Simulation summary

r²SCAN+rVV10 gives Hf$_{0.5}$Zr$_{0.5}$O$_{2}$:(Ge,Ce) in the polar Pca2₁ phase, on 6.25% and 6.25% of cation sites respectively (0 GPa, one Hf$_{14}$Zr$_{14}$Ge$_{2}$Ce$_{2}$O$_{64}$ quasirandom supercell, spatially uniform +P to −P switching, cross-plane oxygen motion through Pbcm) (remark: this method missed its lab check; real films switch at far lower fields) a homogeneous-switching coercive field from the path's steepest slope, forward of 18.0 MV/cm and a homogeneous-switching coercive field from the path's steepest slope, backward of 17.0 MV/cm.
HSE06 ΔSCF on r²SCAN geometries gives an O atom (neighbours Ga at 1.82 Å (which has 4 O), Zn at 1.92 Å (4 O), In at 2.15 Å (5 O); 2.73 Å from the defect) at an O vacancy with one H 2.3 Å away (charge -1; as H on metal; the missing O was bonded to 1 Ga and 3 Zn; the metals nearest to the vacant site are Ga at 1.5 Å, Zn at 1.7 Å, Zn at 1.7 Å, Zn at 2.6 Å and In at 3.4 Å) in In-Ga-Zn oxide (amorphous, 1:3:6 metal atomic ratio) (remark: not checked against measurements; a learned potential made the glass; metals trap two of the electrons, and in HSE06 such forms are almost never as stable as charge +1; without the cell's charged background, about 0.2 eV higher per unit of positive charge) an oxygen 1s core-level binding energy minus its mean value in the film without defects of -0.37 eV.